Within transition-state theory on optB88-vdW//r2SCAN+rVV10, the reaction HfCp(NMe2)3 → Hf(C5H5)(NMe2)2* + NMe2* (HfCp(NMe2)3 = (cyclopentadienyl)tris(dimethylamido)hafnium) at a full inhibitor layer of benzenethiol (bound by PhSH → C6H5* + S* + ½ H2; 2.0 per nm²) on bare W(110) (1.48 nm² cell, gas at 10 Pa) (remark: not checked against measurements; the inhibitors move aside, over an unknown barrier; with estimated vibrations) is found to have a log10 of the first-order rate constant for reaction of the adsorbed species, in s⁻¹, at 250 °C of -15.3.
Within transition-state theory on rev-vdW-DF2//r2SCAN+rVV10, the reaction [C4H8S]H* + RuO4 → [C4H8S]ORuO2(OH)* at a full inhibitor layer of butanethiol (bound by BuSH → C4H9S* + ½ H2; 6.1 per nm²) on bare Cu(111) (1.48 nm² cell, gas at 10 Pa) (remark: not checked against measurements; an unconfirmed saddle; the adsorbed precursor is ionized, so this holds only at about one per cell; with estimated vibrations) is found to have a log10 of the first-order rate constant for reaction of the adsorbed species, in s⁻¹, at 250 °C of 0.6.
The reaction O-[C3H9Si]* + Ru(EtCp)2 → O-Ru(EtCp)* + [C3H9Si]EtCp (Ru(EtCp)2 = bis(ethylcyclopentadienyl)ruthenium) at a full inhibitor layer of (dimethylamino)trimethylsilane (bound by SiMe3(NMe2) + H* → SiC3H9* + C2H7N; 2.5 per nm²) on non-crystalline HfO2 with 6.7 surface OH groups per square nanometer (A = 1.19 nm², P = 10 Pa) was studied in transition-state theory on rev-vdW-DF2//r2SCAN+rVV10 (remark: not checked against measurements; from a constrained structure, not a true saddle; one patch of a glass that a learned potential made; with estimated vibrations), where its log10 of the first-order rate constant for reaction of the adsorbed species, in s⁻¹, at 250 °C equals -34.9.
The reaction GaMe3 → C3H8Ga* + H* (by C-H scission; GaMe3 = trimethylgallium) at a full inhibitor layer of aniline (bound by aniline → C6H6N* + ½ H2; 2.6 per nm²) on bare Mo(110) (1.54 nm² cell, gas at 10 Pa) was studied in transition-state theory on optB88-vdW//r2SCAN+rVV10 (remark: not checked against measurements; the inhibitors move aside, over an unknown barrier; with estimated vibrations), where its log10 of the first-order rate constant for reaction of the adsorbed species, in s⁻¹, at 250 °C equals -5.6.
Within transition-state theory on ωB97M-V//r2SCAN+rVV10, the reaction Hhfac → hfac* + H* (by O-H scission, opening one of the surface's Si-O bonds; Hhfac = hexafluoroacetylacetone (enol)) on non-crystalline SiO2 with 4.1 surface OH groups per square nanometer (A = 1.45 nm², P = 10 Pa) (remark: r2SCAN+rVV10 missed its lab check on sticking probabilities; one patch of a glass that a learned potential made; the slab has a lower form; with estimated vibrations) is found to have a log10 of the first-order rate constant for reaction of the adsorbed species, in s⁻¹, at 250 °C of 1.0.
The reaction Ru(tmm)(CO)3 → Ru(tmm)(CO)2* + CO* (Ru(tmm)(CO)3 = tricarbonyl(trimethylenemethane)ruthenium) at a full inhibitor layer of ethanethiol (bound by EtSH → C2H5S* + ½ H2; 6.3 per nm²) on bare Ru(0001) (1.57 nm² cell, gas at 10 Pa) was studied in transition-state theory on rev-vdW-DF2//r2SCAN+rVV10 (remark: not checked against measurements; a higher saddle may lie on the way; a spectator ligand has slipped on or left its metal; an unconfirmed saddle; the inhibitors move aside, over an unknown barrier; with estimated vibrations), where its log10 of the first-order rate constant for reaction of the adsorbed species, in s⁻¹, at 250 °C equals -12.7.
The reaction N-H* + SiH3(NSi2H6) → N-SiH3* + disilazane on a-Si3N4 with an areal density of 4.3 per nm² for NH2 and 4.3 per nm² for NH (A = 1.16 nm², P = 10 Pa) was studied in transition-state theory on HSE06-D3(BJ)//r2SCAN+rVV10 (remark: r2SCAN+rVV10 missed its lab check on sticking probabilities; its edge-sharing tetrahedra may be unusually reactive; one patch of a glass that a learned potential made; the slab has a lower form; with estimated vibrations), where its log10 of the first-order rate constant for reaction of the adsorbed species, in s⁻¹, at 250 °C equals 3.3.
The reaction Hacac → acac* + H* (by O-H scission; Hacac = acetylacetone (enol)) on amorphous Al2O3 with 7.2 OH per nm² (1.11 nm² cell, gas at 10 Pa) was studied in transition-state theory on optB88-vdW//r2SCAN+rVV10 (remark: r2SCAN+rVV10 missed its lab check on sticking probabilities; a lower path may exist; one patch of a glass that a learned potential made; the slab has a lower form; with estimated vibrations), where its log10 of the first-order rate constant for reaction of the adsorbed species, in s⁻¹, at 250 °C equals 3.8.